First-principles data

Q: What does PBEsol + Landauer transport give for Si solute at a symmetric Σ11 (113)/[1-10] tilt boundary in BCC W (dopant on W site, 1.0 dopant atoms/nm²) (remark: the same calculation in r2SCAN missed its lab check on pure metals' clean boundaries; may not be converged)?
A: The specific resistance added to the clean boundary's is 0.030 fΩ m², the specific resistance is 1.27 fΩ m², the mean electron reflection probability is 54.4 % and the Landauer conductance per area is 0.4297 ×10¹⁵ S/m².

Q: What does PBEsol+SOC + Landauer transport give for Ta solute at the Σ9 (221)[1-10] STGB in fcc Ir (dopant on Ir site, 4.51 dopant atoms/nm²) (remark: the same calculation in r2SCAN missed its lab check on pure metals' clean boundaries; may not be converged)?
A: The specific resistance added to the clean boundary's is 0.278 fΩ m², the specific resistance is 0.950 fΩ m², the mean electron reflection probability is 64.0 % and the Landauer conductance per area is 0.6738 ×10¹⁵ S/m².

Task: estimate the PBEsol + Landauer transport result for the W_Ni substitutional defect at the (101) twin boundary of MnP-type NiSi (with 0.99 solute atoms per square nanometre) (remark: the same calculation in r2SCAN missed its lab check on pure metals' clean boundaries; a lower structure may exist; may not be converged).
Answer: specific resistance added to the clean boundary's 0.31 fΩ m², specific resistance 1.92 fΩ m², mean electron reflection probability 54.8 % and Landauer conductance per area 0.2857 ×10¹⁵ S/m²

Task: estimate the r2SCAN + Landauer transport result for tungsten incorporated on nickel sites at the Σ9 symmetric tilt GB (plane (221), rotation axis [1-10]) in CsCl-type NiAl (with 1.35 solute atoms per square nanometre) (remark: this method missed its lab check on pure metals' clean boundaries; a lower structure may exist; may not be converged).
Answer: specific resistance added to the clean boundary's 0.12 fΩ m², specific resistance 1.23 fΩ m², mean electron reflection probability 56.7 % and Landauer conductance per area 0.4593 ×10¹⁵ S/m²

Q: What does r2SCAN + Landauer transport give for Ta at the Σ7 (321) symmetric tilt boundary with a [-111] tilt axis in fcc rhodium (dopant on Rh site, 1.23 dopant atoms/nm²) (remark: this method missed its lab check on pure metals' clean boundaries; may not be converged)?
A: The specific resistance added to the clean boundary's is 0.031 fΩ m², the specific resistance is 0.534 fΩ m², the mean electron reflection probability is 55.2 % and the Landauer conductance per area is 1.034 ×10¹⁵ S/m².

Task: estimate the LAK + Landauer transport result for Ni at the Σ5 (210)[001] symmetric tilt grain boundary of Al (fcc) (at interstitial sites, 5.61 atoms nm⁻² of solute) (remark: the same calculation in r2SCAN missed its lab check on pure metals' clean boundaries; may not be converged).
Answer: specific resistance added to the clean boundary's 0.109 fΩ m², specific resistance 0.558 fΩ m², mean electron reflection probability 43.6 % and Landauer conductance per area 0.7810 ×10¹⁵ S/m²

Task: estimate the LAK + Landauer transport result for Ni at the symmetric tilt GB in hcp Ru with boundary plane (10-13) and tilt axis [1-210] (dopant on Ru site, 1.5 dopant atoms/nm²) (remark: the same calculation in r2SCAN missed its lab check on pure metals' clean boundaries; may not be converged).
Answer: specific resistance added to the clean boundary's 0.027 fΩ m², specific resistance 0.345 fΩ m², mean electron reflection probability 38.0 % and Landauer conductance per area 1.100 ×10¹⁵ S/m²

Q: What does PBEsol + Landauer transport give for magnesium at the Σ27 (115)[1-10] symmetric tilt grain boundary in fcc Cu (dopant on Cu site, 3.01 dopant atoms/nm²) (remark: the same calculation in r2SCAN missed its lab check on pure metals' clean boundaries; may depend on the cell's size; may not be converged)?
A: The specific resistance added to the clean boundary's is 0.021 fΩ m², the specific resistance is 0.142 fΩ m², the mean electron reflection probability is 13.9 % and the Landauer conductance per area is 0.9755 ×10¹⁵ S/m².

Q: What does r2SCAN + Landauer transport give for substitutional Ta (on Si) at the (113) twin interface in Strukturbericht C54 TiSi2 (areal solute density 2.79 atoms/nm², lattice parameters ordered a < b < c) (remark: this method missed its lab check on pure metals' clean boundaries; may not be converged)?
A: The specific resistance added to the clean boundary's is 0.12 fΩ m², the specific resistance is 1.79 fΩ m², the mean electron reflection probability is 51.8 % and the Landauer conductance per area is 0.2890 ×10¹⁵ S/m².

Task: estimate the PBEsol + Landauer transport result for P substituting for Al at the Σ5 (310)[001] symmetric tilt grain boundary in θ-CuAl2 (with 2.2 solute atoms per square nanometre) (remark: the same calculation in r2SCAN missed its lab check on pure metals' clean boundaries; may include another fault beside the boundary; may not be converged).
Answer: specific resistance added to the clean boundary's 0.22 fΩ m², specific resistance 0.667 fΩ m², mean electron reflection probability 39.0 % and Landauer conductance per area 0.5840 ×10¹⁵ S/m²

Q: What does PBEsol + Landauer transport give for Ta substituting for Sc at the Σ3 (112)[1-10] symmetric tilt grain boundary in L12 Al3Sc (1.22 solute atoms per nm²) (remark: the same calculation in r2SCAN missed its lab check on pure metals' clean boundaries; may not be converged)?
A: The specific resistance added to the clean boundary's is 0.070 fΩ m², the specific resistance is 1.80 fΩ m², the mean electron reflection probability is 50.5 % and the Landauer conductance per area is 0.2797 ×10¹⁵ S/m².

Task: estimate the PBEsol + Landauer transport result for the Mn-doped Σ7 (321)[-111] symmetric tilt grain boundary of bcc Mo (dopant on Mo site, 2.69 dopant atoms/nm²) (remark: the same calculation in r2SCAN missed its lab check on pure metals' clean boundaries; the solute changed the boundary's structure; the functionals differ widely on the added resistance; what a magnetic solute adds depends strongly on the functional; the functionals differ on the solute's moment; may not be converged).
Answer: specific resistance added to the clean boundary's 0.034 fΩ m², specific resistance 0.773 fΩ m², mean electron reflection probability 48.8 % and Landauer conductance per area 0.6314 ×10¹⁵ S/m²

Task: estimate the r2SCAN + Landauer transport result for substitutional Cu on the Ru site at the Σ7(321)[-111] symmetric tilt grain boundary in CsCl-type RuAl (with 1.0 solute atoms per square nanometre) (remark: this method missed its lab check on pure metals' clean boundaries; may not be converged).
Answer: specific resistance added to the clean boundary's -0.15 fΩ m², specific resistance 0.970 fΩ m², mean electron reflection probability 57.0 % and Landauer conductance per area 0.5878 ×10¹⁵ S/m²